First-principles data

Calculations on the reaction Ta(HI)NI3* → TaNI3* + HI* on N-terminated ε-TaN(10-11) with harmonic transition-state theory on RPBE//rev-vdW-DF2 (remark: only an estimate, as no saddle converged) yield a log10 of the forward rate constant in s⁻¹ at 200 °C of 10.0, a log10 of the forward rate constant in s⁻¹ at 300 °C of 10.5, a log10 of the forward rate constant in s⁻¹ at 400 °C of 10.9 and a log10 of the reverse rate coefficient in s⁻¹ per surface site at 300 °C, for unit coverages of the reacting species of 0.4. Calculations on the product complex of the gas-phase silylation IrCl3 + SiH2Cl2 → Ir(SiHCl2)Cl2 + HCl (triplet) with PW6B95-D3(BJ)//ωB97X-D3(BJ) (remark: not checked against measurements; strong spin-orbit coupling is left out) yield a 298 K enthalpy referenced to the isolated reactants of -108.9 kJ mol⁻¹. Calculations on the Bi_Si–C_Si center in silicon (Si) (total spin moment of 1 μB in the 0 charge state and 0 μB in the -1 charge state) with r2SCAN + one-dimensional multiphonon theory with HSE06 coupling (remark: from an extrapolated curve; other routes probably dominate; such values missed their lab check badly, and real capture can be far faster) yield a hole-capture cross section of the -1 charge state at 300 K, direct multiphonon process of 1.6e-21 cm². With DD-PBE0, we obtain for oxygen vacancy in amorphous In–Ta–O (In:Ta = 5:1) (mean value over the sites) (remark: a learned potential made the glass; leaves out levels buried in the valence band, so may be too shallow; some of its traps are shallow in r2SCAN, and may ionise in a larger cell) an occupied Kohn-Sham defect level with respect to the conduction band edge, charge 0 of -1.87 eV. With DFT-r2SCAN, we obtain for AlSb (F-43m) with Zn on 6.25% of the Al sites (1.1×10²¹ cm⁻³) (periodic array of neutral dopants, at the undoped r2SCAN+rVV10 lattice) (remark: not checked against measurements) a change in the Fermi level's distance below the VBM on including SOC (rigid bands of the undoped host holding as many holes) of 0.159 eV. Calculations on an In atom (neighbours O at 2.05, 2.07, 2.08, 2.13 and 2.24 Å; nearest metal Ga at 3.09 Å) in amorphous In-Ga-Zn-O (In:Ga:Zn = 3:1:1) (melt-quench model no. 8, without defects) with DFT-r2SCAN (remark: not checked against measurements; a learned potential made the glass) yield an In 1s binding energy shift in the initial-state approximation, relative to the In mean in the pristine film of -0.11 eV. With r2SCAN ΔSCF on r2SCAN+rVV10 geometries, we obtain for an O atom (bonded to H and C, and to Al of the surface; donating an H bond to O) of intact adsorbed EtOH on bare (1-102) surface of α-Al2O3 (0.82 nm⁻² coverage) a BE(O 1s) relative to E_vac of the surface prior to adsorption (single-line experimental calibration) of 538.63 eV, a XPS chemical shift of O 1s from the substrate component of 2.62 eV, an O 1s core-level shift excluding final-state screening, relative to the same line of the substrate of 1.94 eV and a final-state relaxation term in BE(O 1s) − BE(substrate O 1s) of 0.68 eV. Calculations on an ordered monolayer of the carboxylic acid C7H5F9O2 (R-COOH → RCOO* + ½ H2, R = 1H,1H,2H,2H-perfluorohexyl) on (111) face of bare silver (2.32 molecules per square nanometre, with 1 in the computational cell) with BEEF-vdW on rev-vdW-DF2 geometries (remark: this kind of calculation missed its lab check; such changes were mostly too negative) yield a change in work function after coating (Δφ) of -0.31 eV. Calculations on a C atom (in C6H16NSi; bonded to 3 H and C; C-C 1.53 Å) of reacted SiH3(NiPr2) (split into C6H16NSi (on Al and N) and H (on Al)) on pristine AlN(10-10) (1.08 nm⁻² coverage) with r2SCAN ΔSCF on r2SCAN+rVV10 geometries (remark: its lab check passed, but had no case like this; other products may be lower) yield a BE(C 1s) relative to E_vac of the surface prior to adsorption (single-line experimental calibration) of 290.00 eV. With G0W0@ωB97X-D3(BJ)//ωB97X-D3(BJ), we obtain for gaseous Ti(OMe)4(NHMe2) (name: (dimethylamine)tetramethoxotitanium) (remark: not checked against measurements) a binding energy of occupied level 19 counted down from the HOMO, degenerate levels counted once of 21.2 eV, a binding energy of occupied level 20 counted down from the HOMO, degenerate levels counted once of 21.4 eV, a binding energy of occupied level 21 counted down from the HOMO, degenerate levels counted once of 23.2 eV, a binding energy of occupied level 22 counted down from the HOMO, degenerate levels counted once of 28.7 eV and a binding energy of occupied level 23 counted down from the HOMO, degenerate levels counted once of 29.4 eV. With DFT-r2SCAN, we obtain for an O atom (bonded to 4 In; 3.49 Å from the defect) at interstitial H (charge +1; as a hydroxyl; nearest metals In at 2.6 Å, In at 2.6 Å, In at 2.8 Å, Ga at 2.8 Å and Ga at 3.0 Å) in amorphous In-Ga oxide (In:Ga = 2:1) (remark: not checked against measurements; a learned potential made the glass; without the cell's charged background, about 0.2 eV higher per unit of positive charge; with the core hole its sign may differ) an O 1s binding energy shift in the initial-state approximation, relative to the O mean in the pristine film of 0.61 eV and an O 1s binding energy shift in the initial-state approximation, relative to the same atom without the defect of 0.41 eV. With r2SCAN+rVV10, we obtain for an MFM capacitor at V = 0 (film: Pca21 Hf0.5Zr0.5O2 (001), both electrodes: Mo (110)) (8 cation planes thick, ordered alloy, bcc Mo strained to fit the film, abrupt single-domain model, polarization counted from cubic fluorite, polarized from bottom to top, with one added O atom in the bottom electrode, one per 79 Å², neutral cell, planes counted from the interface that the polarization points away from) (remark: not checked against measurements) a mean cation Bader charge q_Bader in cation plane 1 of 2.45 e, a mean cation Bader charge q_Bader in cation plane 2 of 2.66 e, a mean cation Bader charge q_Bader in cation plane 3 of 2.67 e, a mean cation Bader charge q_Bader in cation plane 4 of 2.67 e, a mean cation Bader charge q_Bader in cation plane 5 of 2.67 e and a mean cation Bader charge q_Bader in cation plane 6 of 2.67 e.